Simulation summary

1. monoclinic CdNiSi$_{2}$O$_{6}$ [C2/c]: r2SCAN+U bulk modulus 108 GPa
2. hexagonal potassium scandium telluride (K$_{2}$Sc$_{6}$Te$_{9}$) [P$\bar{6}$2m]: PBEsol resistivity at 300 K 62.0 μΩ cm
3. orthorhombic NaYSiO$_{4}$(010) surface [Pnma]: r²SCAN adsorption energy of CO by r2SCAN -0.52 eV, adsorption energy of H2O by r2SCAN -1.44 eV, adsorption energy of CO less that of H2O by r2SCAN 0.92 eV
4. orthorhombic intermetallic Co$_{2}$RhPt [Cmcm]: r²SCAN formation energy -0.10 eV per atom
5. orthorhombic Lu$_{2}$Zn$_{6}$Th$_{2}$O$_{6}$S$_{7}$ [Amm2]: r²SCAN formation energy -2.31 eV per atom
6. monoclinic gallium rhodium oxide (Ga$_{3}$RhO$_{6}$) [P2$_{1}$/m], (100) face, on: cation: r²SCAN adsorption energy of H2O on a metal or metalloid ion -1.28 eV, adsorption energy of NH3 on a metal or metalloid ion -1.86 eV, adsorption energy of H2O on a metal or metalloid ion less that of NH3 0.59 eV
7. Ba3ScPt2Zn2O3 [P4/nmm]: r²SCAN bulk modulus 33 GPa
8. rhombohedral magnesium tantalum oxide (MgTa$_{2}$O$_{6}$) [R3], temperature: 300: Boltzmann equation in r2SCAN mean lattice thermal conductivity at 300 K by the Boltzmann equation in r2SCAN 9.82 W/(m K), lattice thermal conductivity in its worst direction at 300 K by the Boltzmann equation in r2SCAN 9.35 W/(m K), ratio of the best direction's lattice thermal conductivity to the worst's at 300 K by the Boltzmann equation in r2SCAN 1.15, mean width of the phonons, as a share of their frequency, at 300 K by the Boltzmann equation in r2SCAN 1.65 %, share of the lattice thermal conductivity that is tunnelling between modes at 300 K by the Boltzmann equation in r2SCAN 3.11 %
9. orthorhombic palladium platinum boride (PdPtB) [P2$_{1}$2$_{1}$2$_{1}$], (110) face: r²SCAN (remark: on (110), nearest to Pt) barrier to splitting adsorbed H2 in r2SCAN 0.01 eV, transition-state energy for splitting H2 in r2SCAN -0.59 eV, energy of H2's fragments side by side in r2SCAN -0.75 eV
10. orthorhombic Sc$_{7}$O$_{6}$N$_{2}$ [Cmcm]: r²SCAN density 4.36 g/cm³, energy above competing phases 42 meV/atom, cohesive energy 6.80 eV/atom, states at Fermi level 0.22 per eV per atom
11. triclinic Cd$_{14}$O(BO$_{3}$)$_{8}$ [P1]: r²SCAN density 5.86 g/cm³, energy above competing phases 40 meV/atom, cohesive energy 4.70 eV/atom
12. orthorhombic KSr$_{2}$Y$_{2}$Ge$_{2}$O$_{8}$(AsO$_{4}$) [Ibca], Ga-for-Ge substitution ($\mathrm{Ga_{Ge}}$): the study of a defect (r2SCAN, against HSE06's band edges, with one trapped carrier's self-interaction removed) dopant's formation energy in mid-gap 0.88 eV
13. tetragonal strontium cerium hafnium nitride (Sr$_{2}$Ce$_{4}$HfN$_{8}$) [I4/mmm]: r²SCAN net magnetic moment 0.00 μB per atom
14. hexagonal manganese aluminum silicide (MnAl$_{2}$Si) [P6$_{3}$/mmc], (10$\bar{1}$1) face: r²SCAN surface energy 1.54 J/m²
15. tetragonal BeZnGe$_{2}$As$_{4}$ [I$\bar{4}$2m]: r2SCAN+rVV10 net magnetic moment 0.00 μB per atom
16. orthorhombic MgAl$_{3}$As$_{3}$Te [Pca2$_{1}$]: HSE06 net magnetic moment 0.00 μB per atom
17. Hf2ZrOs4Ir2Al2Si [P-3m1]: r²SCAN formation energy -0.74 eV per atom
18. orthorhombic silver tantalum fluoride (AgTaF$_{8}$) [Cmmm]: r2SCAN+rVV10 bulk modulus 49 GPa
19. orthorhombic barium tin nitride (BaSnN$_{2}$) [Cmce]: r2SCAN+rVV10 density 6.09 g/cm³, energy above competing phases 111 meV/atom, cohesive energy 4.28 eV/atom
20. Mg13Zn4O17 [I4/m]: HSE06 formation energy -2.48 eV per atom
21. Sr12GdBi10Cu12ScS36 [Pm]: r²SCAN bulk modulus 52 GPa
22. monoclinic intermetallic LiPt$_{4}$Cu$_{7}$ [P2/m]: r²SCAN bulk modulus 177 GPa
23. CsHf6Si10Te2 [P-4m2]: r2SCAN+rVV10 bulk modulus 98 GPa
24. tetragonal intermetallic KScPt$_{3}$(001) surface [P4mm]: r2SCAN+rVV10 surface energy 0.18 J/m²
25. monoclinic In$_{2}$Ga$_{4}$SeS$_{5}$ [Cc]: HSE06 calculated least direct gap 2.21 eV, calculated band gap with spin-orbit coupling 2.20 eV
26. NaYCrTcO6 [P21]: HSE06 volume 10.9 Å³ per atom
27. Y4O5Se [P-3m1]: r²SCAN density 5.57 g/cm³, cohesive energy 6.92 eV/atom
28. Bi2OS2 [P4/nmm], (001) surface: r2SCAN+rVV10 ionization potential 5.13 eV
29. monoclinic silver gold selenide (AgAuSe) [C2/m]: r²SCAN bulk modulus 41 GPa
30. post-perovskite MgGeO$_{3}$: r²SCAN formation energy -2.21 eV per atom [experimental value: MgGeO3 (phase not stated): formation enthalpy = -1208.3 kJ/mol (298 K)]
31. orthorhombic tungsten manganese silicide (W$_{2}$Mn$_{4}$Si$_{5}$) [Ibam], (011) face: r²SCAN (remark: on (011), N next to W, H to Mn) energy of NH3's fragments side by side in r2SCAN -1.06 eV
32. InAl3Sb4 [I-42m], interstitial H: the study of a defect (r2SCAN, against HSE06's band edges) defect's formation energy in mid-gap, under the growth that favours it 1.77 eV